DFT results

Ti2CN in P-1, neutral Ti vacancy (next to 3 C and 3 N), 32-atom cell, chemical potentials of the pure elements by DFT (r2SCAN) (remark: doubtful: it includes the strain energy of another functional's geometry) -> ΔE_f 5.56 eV
demicheleite-(Cl) (BiSCl) in Pnma, neutral Cl vacancy, 24-atom cell, from the pure elements by MACE-MPA-0 (machine-learned potential) (remark: doubtful: it includes the strain energy of another functional's geometry) -> ΔE_f 2.00 eV
GeO in P4/nmm, neutral Ge vacancy, 32-atom cell, Ge-rich by optB88-vdW (remark: doubtful: the cell's symmetry or starting geometry may have kept it from a lower structure) -> ΔE_f 2.04 eV
chromic anhydride in Ama2, neutral Cr vacancy, O-rich limit, 32-atom supercell by DFT (LDA) (remark: doubtful: it includes the strain energy of another functional's geometry) -> ΔE_f 2.57 eV
LiAgAu2I8 in P-1, neutral Au vacancy (site 2 of 2), 24-atom cell, from the pure elements by PBE+D3(BJ) -> ΔE_f 1.07 eV
rutile-type ruthenium oxide, neutral C interstitial, Ru-rich limit, 24-atom supercell by DFT (PBE) (remark: doubtful: it includes the strain energy of another functional's geometry) -> ΔE_f 3.94 eV
KLaTi2O6 in Cm, neutral Ti vacancy (site 1 of 2), 30-atom cell, from the pure elements by DFT (LDA) (remark: doubtful: it includes the strain energy of another functional's geometry) -> ΔE_f 15.26 eV
zinc tin diarsenide in R3m, neutral As antisite on the Zn site, 28-atom cell, chemical potentials of the pure elements by PET-MAD-S 1.6 (machine-learned potential) -> ΔE_f 1.92 eV